First-principles data

At the DFT (r2SCAN) level, W (space group Im-3m) shows a bulk modulus B_0 of 312 GPa. In experiments on W (Im-3m), the bulk modulus is 308 GPa (bcc). At the DFT (PBEsol) level, LiAg₃S₂ (space group Ibam) shows a D_calc of 5.281 g/cm^3, an average nearest-neighbor distance ⟨d_NN⟩ of 2.352 angstrom, a cell length a of 6.801 angstrom, a cell length b of 11.80 angstrom, a c-axis length of 6.184 angstrom and a ⟨d⟩ from the Li site to its 4 NNs of 2.421 angstrom. According to DFT (PBEsol), rock-salt ScN (space group Fm-3m) (+1% uniaxial strain along [001]) has a density of states within about 0.2 eV of the Fermi energy of 0.030 states/eV per atom, an E_strain of 1.216 meV/atom and a longitudinal stress in uniaxial tension (+) or compression (−) of 3.614 GPa. At the DFT (PBE) level, Ta2NbPO10 (space group Pmm2) (remark: doubtful) shows a conduction-band effective mass of 0.85 m₀. At the DFT (PBE) level, GaSc₃O₆ (space group R3) shows a volume per atom of 11.4 Å3/atom. According to HSE06@PBE, cubic perovskite cesium lead tribromide (-0.75% (001) biaxial strain) has a theoretical band gap of 1.77 eV. According to DFT (PBEsol), NiPtMnFe₃ (space group P4mm) (-2.25% (001) biaxial strain) (remark: doubtful) has an ε_⊥ (normal to the (001) plane) of 2.061 %. According to EAM (force field), Al₂Cu₂Ni (space group R3m) (remark: doubtful: it relaxed to a cell whose proportions differ from the given one's by over 8%) has a C44 of 23.39 GPa, a Poisson's ratio (Hill) of 0.358, an aggregate compressional wave velocity V_P of 4.386 km s⁻¹, a polycrystalline transverse sound velocity of 2.062 km s⁻¹ and a Debye temperature from elastic wave velocities of 288.9 K. At the PBE+U level, W₂VTlO₈ (space group Imma) shows a cell length a of 7.374 angstrom, a cell length b of 8.304 angstrom and a c-axis length of 10.14 angstrom. According to DFT (LDA), CaFCl (space group P4/nmm) (-0.75% (001) biaxial strain) (remark: doubtful) has a reciprocal of the direction-averaged inverse hole effective mass of 1.284 m₀. At the DFT (LDA) level, Ga₂TlP₃ (space group I4̄m2) (at the lattice parameters of TlIn₂P₃) shows a bulk modulus B_0 of 34 GPa. According to DFT (PBE), ScCuOTe (space group Pmm2) has a bulk modulus B_0 of 73 GPa. According to AM05, Cu₄CaLi (space group Cmmm) has a volume per atom of 15.3 Å3/atom. According to GFN1-xTB (tight binding), SbB₃N₄ (space group Pmm2) has a lowest optical phonon frequency at Γ (imaginary shown as negative) of -126.6 cm-1. According to DFT (PBEsol), TiWO₄ (space group P2₁/c) has a density of states within about 0.4 eV of the Fermi energy of 0.527 states/eV per atom. According to DFT (PBEsol), Pb₃Si₃N₈ (space group Pm) has a D_calc of 6.996 g/cm^3, an average nearest-neighbor distance ⟨d_NN⟩ of 1.850 angstrom, a cell length a of 8.211 angstrom, a cell length b of 3.180 angstrom, a c-axis length of 8.402 angstrom and a β (conventional cell) of 117.7 °. According to hybrid DFT (HSE06), TiZrHf₂O₈ (space group P4̄2m) (-1.5% biaxial strain in (001), no Poisson relaxation) has a theoretical minimum vertical band gap of 5.287 eV. According to PBE+D3(BJ), SnPbO₂ (space group P4mm) (ε_[001] = +2%, uniaxial) has a lowest optical phonon frequency at Γ (imaginary shown as negative) of 96.38 cm-1. At the DFT (PBE) level, Y6CoNi (space group Pmc21) shows a largest local spin magnetic moment μ_spin of 0.000 μB. At the DFT (LDA) level, a 2D sheet of Sb₄S₃Se₃ (remark: doubtful) shows an ionization energy of 5.58 eV. At the rVV10 level, ZnSiSe₃ (space group Cm) (at 1 gigapascals) (remark: doubtful) shows a conduction-band effective mass of 1.02 m₀. According to SevenNet-0 (machine-learned potential), diamond cubic Si (space group Fd-3m) has an isotropic shear modulus μ (Hill approximation) of 51.13 GPa, an aggregate Young's modulus Y (VRH) of 130.7 GPa, a C11 of 154.7 GPa, a C12 of 69.78 GPa, a C44 of 57.90 GPa and a Poisson's ratio (Hill) of 0.278. Experiment gives it a shear modulus of 64.1 GPa, a Young's modulus of 162 GPa, a C11 of 165.7 GPa (single crystal, 293 K, ultrasonic), a C12 of 63.9 GPa (cubic, single crystal, 298 K), a C44 of 79.5 GPa (single crystal) and a Poisson's ratio of 0.27 (298 K). According to PET-OMAD-S (machine-learned potential), GePb3C4 (space group Pmm2) (remark: doubtful: it includes the strain energy of another functional's geometry) has a formation energy per atom of 0.96 eV per atom. According to SevenNet-0 (machine-learned potential), Hg2Mg3S4Se (space group R3m) has a volume per atom of 25.3 Å3/atom.